Compound, Space group, experiment, Theory, Remark, Net magnetic moment [μB per atom]
Ge1 Mg1 Na2, P63/mmc, -, DFT (PBE), -, 0.00
La1 Mn1 Pt1, Pnma, -, r2SCAN meta-GGA, -, 0.00
Mg1 Mn4 Te5, P4/nmm, -, r2SCAN meta-GGA, -, 0.00
Cl6 In1 Sr2 Tl1, Amm2, -, r2SCAN+rVV10, -, 0.00
Co1 Si2 Zr2, C2/m, -, r2SCAN meta-GGA, -, 0.00
Fe3GeH, Pm-3m, -, DFT (PBE), -, 1.07
F3 Ni1 Rb1, P63/mmc, "F3 Ni1 Rb1 (6H, P63/mmc): saturation moment per atom 0.152 μB", r2SCAN+U, -, 0.00
Cs1 O7 V2 Y1, R3m, -, r2SCAN meta-GGA, -, 0.00
Cr1 Cs1 Fe1 O4, P31c, -, DFT (PBE), -, 0.43
Ba1 Cd1 Zn1, Pnma, -, r2SCAN meta-GGA, -, 0.00
Cs1 Lu1 Se3 Zn1, Cmcm, -, r2SCAN+rVV10, -, 0.00
Sc2CuP2, P63/mmc, -, DFT (PBE), -, 0.00
Ba1 Cd1 In1 Mg2, I4mm, -, r2SCAN meta-GGA, -, 0.00
Ga1 Li1 O6 Pd2, C2/m, -, r2SCAN meta-GGA, -, 0.00
Cl2 Ir1 Te1 Tl1, Pnma, -, r2SCAN+rVV10, -, 0.00
As2 Pd3 Rh3 Sb1, P-62m, -, r2SCAN meta-GGA, -, 0.00
Be2 Mg1 N2, Fddd, -, DFT (PBE), -, 0.00
Co2 H2 O7 Sr3, P-1, -, r2SCAN+rVV10, -, 0.00
Ni9 Ta2 Y1, R-3m, -, r2SCAN meta-GGA, -, 0.00
O3-type NaCrS2, -, -, r2SCAN+rVV10, the magnetic order is undecided, 0.75
Br6 Li1 V2, P312, -, r2SCAN+U, -, 0.56
RbSc2F7, Cmmm, -, r2SCAN+rVV10, -, 0.00
Co5 F12 Li2, P-1, -, DFT (PBE), -, 0.47
Bi2 F1 Na2 Yb2, I4/mmm, -, r2SCAN meta-GGA, -, 0.00
B2 Co3 O6, C2, -, r2SCAN+U, -, 0.00
Bi1 Lu1 O3, Pnma, -, r2SCAN+rVV10, -, 0.00
Sb2AsTe2, C2/m, -, r2SCAN+rVV10, -, 0.00
Al1 Cs1 I4, P6222, -, DFT (PBE), -, 0.00
Co1 Li2 S2, I212121, -, r2SCAN meta-GGA, -, 0.00
Br3 Cl1 Cs2 Pd1, Amm2, -, r2SCAN+rVV10, -, 0.00
SrSi3N4, P31c, -, r2SCAN meta-GGA, -, 0.00
LaBiIrO6, Pc, -, r2SCAN meta-GGA, -, 0.00